trigonal Pd2EuLiAs2 in P-3m1 by DFT (r2SCAN) => shortest Pd–As distance 2.52 Å, shortest Li–Pd distance 2.70 Å, shortest Eu–As distance 3.12 Å
La2SbTe in Pmmn by r²SCAN+rVV10 => bulk modulus B 59 GPa
tetragonal Ga4Ir5Mn in P4/mmm by DFT (r2SCAN) => shortest Ir–Ga distance 2.57 Å, shortest Mn–Ir distance 2.66 Å
tetragonal Pd4CoSc5 in P4/mmm by DFT (r2SCAN) => Sc 3d orbital occupancy per atom 1.8, occupied Sc 3d band centre relative to EF -2.29 eV, Co 3d orbital occupancy per atom 7.9, occupied Co 3d band centre relative to EF -2.03 eV, Pd 4d orbital occupancy per atom 9.3, occupied Pd 4d band centre relative to EF -3.69 eV